Calculations on tetragonal Al2 Co1 Fe1 Mn2 Ni2 (P-4m2) (at the lattice parameters of Mn2FeIr2CoAl2) with DFT (PBEsol) yield a bulk modulus K of 135 GPa.
With DFT (PBEsol), we obtain for hexagonal Ca1 Co5 (P6/mmm) a net spin moment of 1.3 Bohr magnetons per atom.
Calculations on rhombohedral Cu1 O3 Pr1 (R-3c) (applied [11-20]–[0001] shear of +1.12%) with hybrid DFT (HSE06) (remark: doubtful) yield a maximum atom-resolved spin moment of 1.874 μB.
Calculations on rhombohedral Bi2 O4 Sr1 (R-3m) with DFT (LDA) yield a polycrystalline shear modulus in the Voigt-Reuss-Hill approximation of 15.32 GPa, a polycrystalline Young's modulus (Hill) of 43.23 GPa, a single-crystal elastic constant C11 of 146.8 GPa, a single-crystal elastic constant C12 of 118.8 GPa and a single-crystal elastic constant C13 of 46.23 GPa.